First-principles data

compound  space group  case  theory  theoretical largest eigenvalue gap in the neighborhood of the Fermi level [eV]  theoretical E_gap (HOMO-LUMO) [eV]
K2AgAs  Cmcm  point defect Sn_As, 12.5% Sn substitution  TPSS  0.632  0.116